At the r2SCAN level, a (112)-oriented surface of MnMoN₂ (Pbcm) (remark: perhaps lowered by a distortion) shows a surface energy per unit area of 2.34 J/m2.

According to r2SCAN+rVV10, ordered Mg₀.₇₅Zn₀.₂₅O (R3̄m) has a magnetic moment per atom of 0.00 Bohr magnetons per atom.

At the PBEsol level, Al₄Mo₅ReN₁₂ (Amm2) shows a V/N of 9.6 A^3/atom.

According to r2SCAN, VRh₄Zn₃ (Im3̄m) (remark: the magnetic order is undecided) has a largest atom-resolved magnetic moment of 0.73 μ_B, a saturation magnetization of 0.06 T, a magnitude of the spin polarization at the Fermi level of 35 % and a FM stabilisation energy against the most favourable competing order of 1 meV per magnetic atom.

At the r2SCAN level, LiAgCuMg₄In₂AlS₁₀ (C2) shows a magnetic moment per atom of 0.00 Bohr magnetons per atom.

According to r2SCAN, a (100)-oriented surface of monoclinic barium carbonate (P2₁/m) has a surface energy per unit area of 0.42 J/m2.

At the HSE06 level, Ra₃Mo₂O₉ (R3̄c) shows an enthalpy of formation of -2.50 eV/atom.

At the r2SCAN+rVV10 level, the (101) surface of PbCd9Be10Te20 (I-4) (remark: may be polar) shows a surface energy per unit area of 0.56 J/m2.

At the the study of adsorption in HSE06+D4 (starting from r2SCAN+rVV10's structures) level, a (100)-oriented surface of monoclinic nickel diphosphide (slab: large) shows a CO adsorption energy (HSE06+D4) of -0.55 eV.

According to r2SCAN+rVV10, BiScS3 (Pnma) has a mass density of 5.23 g/cm³, an energy relative to competing phases of 18 meV per atom and a cohesive energy per atom of 4.51 eV/atom.

At the an optimally tuned hybrid with spin-orbit coupling level, Cs₂CuAsSe₄ (I4̄) shows a calculated band gap of 1.98 eV.

At the r2SCAN level, TaMo₁₃As (P4/nmm) shows a magnetic moment per atom of 0.00 Bohr magnetons per atom.